{"compound": "TaNb3B4", "space_group": "Pmm2", "method": "DFT-PBE", "net moment [μB per atom]": 0.0}
{"compound": "Pb3S2I2", "space_group": "C2/m", "method": "rev-vdW-DF2", "energy of formation [eV per atom]": -0.6}
{"compound": "RhCo2Sr3O9", "space_group": "#8", "method": "r²SCAN+U", "volume [Å³ per atom]": 12}
{"compound": "NiNaBO3", "space_group": "#198", "method": "r²SCAN+U", "calculated band gap [eV]": 3.7}
{"compound": "CaYO4B", "space_group": "#62", "method": "DFT-r2SCAN", "density [g/cm³]": 3.77, "energy above competing phases [meV/atom]": -8, "cohesive energy [eV/atom]": 6.78}
{"compound": "ScNaSe2", "space_group": "#164", "method": "DFT-r2SCAN", "density [g/cm³]": 4.04, "cohesive energy [eV/atom]": 4.36}
{"compound": "MnCdS2", "space_group": "#160", "system": "neutral vacancy on the S sublattice", "method": "r²SCAN+rVV10", "energy of a vacancy of the most electronegative element [eV]": 2.67, "change of the net moment by a vacancy [μB]": 0.00}
{"compound": "WCo2Si", "space_group": "#8", "method": "DFT-r2SCAN", "largest atomic moment [μB]": 1.72, "magnetisation [T]": 0.26, "size of the spin polarisation at Fermi level [%]": 10, "lead of parallel spins over the best other order [meV per magnetic atom]": 297}
{"compound": "Na2Cs2SiSe4", "space_group": "#72", "method": "DFT-HSE06", "calculated least direct gap [eV]": 3.47}
{"compound": "Ag2CsICl2", "space_group": "#11", "method": "DD-r²SCANH with spin-orbit coupling", "excess of the least direct gap over the band gap by DD-r2SCANH [eV]": 0.00}
{"compound": "KNpO6P", "space_group": "#129", "method": "DFT-PBE", "largest atomic moment [μB]": 0.79, "magnetisation [T]": 0.00, "lead of parallel spins over the best other order [meV per magnetic atom]": 0.0}
{"compound": "MnTiI2Cl2", "space_group": "P-3m1", "method": "DFT-HSE06", "calculated least direct gap [eV]": 2.18, "density [g/cm³]": 3.69}
{"compound": "PaLuCeO6", "space_group": "#164", "method": "r²SCAN+U", "density [g/cm³]": 8.93, "energy above competing phases [meV/atom]": 138}
{"compound": "CsF2", "space_group": "#205", "method": "DFT-r2SCAN", "volume [Å³ per atom]": 27}
{"compound": "KCuSe", "space_group": "P63/mmc", "method": "DFT-HSE06", "calculated band gap [eV]": 1.4}
{"compound": "FeMnTi2", "space_group": "#225", "method": "DFT-r2SCAN", "remark": "the magnetic order is undecided", "net moment [μB per atom]": 0.5}
{"compound": "GaZnEuO4", "space_group": "#160", "method": "DFT-r2SCAN", "calculated band gap [eV]": 0.5}
{"compound": "CrO2Cl2", "space_group": "#4", "method": "DFT-PBE", "density [g/cm³]": 1.72, "energy above competing phases [meV/atom]": -63, "cohesive energy [eV/atom]": 3.93}
{"compound": "NbHfLuO6", "space_group": "#9", "method": "DFT-HSE06", "energy of formation [eV per atom]": -3.3}
{"compound": "PbAg2BaS3", "space_group": "#166", "method": "DFT-HSE06", "volume [Å³ per atom]": 25}
{"compound": "InPt3Sc2", "space_group": "#164", "method": "DFT-r2SCAN", "shear modulus [GPa]": 35, "Young's modulus [GPa]": 98}
{"compound": "CdKBr3", "space_group": "#62", "method": "HSEsol", "calculated least direct gap [eV]": 4.12, "density [g/cm³]": 4.42, "energy above competing phases [meV/atom]": -9}
{"compound": "Zn2Na3SbO6", "space_group": "#12", "method": "DFT-r2SCAN", "energy of formation [eV per atom]": -1.8}
{"compound": "TaOsLi2O6", "space_group": "#7", "method": "DFT-r2SCAN", "largest atomic moment [μB]": 1.12, "magnetisation [T]": 0.00, "lead of parallel spins over the best other order [meV per magnetic atom]": -262.4}